compound, space group, system, method, remark, "binding energy of the complex ((Ti_Hf-Nᵢ)³⁻ from Ti_Hf⁰ + Nᵢ³⁻, positive = bound) [eV]"
monoclinic HfO₂, No. 14, complex formed by a titanium atom occupying a hafnium lattice site and nitrogen at an interstitial site, hybrid DFT (HSE06), Ti_Hf–N_i(-3) can rearrange into a lower defect; Ti_Hf–N_i can rearrange into a lower defect; N_i(-3) can rearrange into a lower defect; the host may rearrange around N_i(-3); N_i can rearrange into a lower defect, 0.72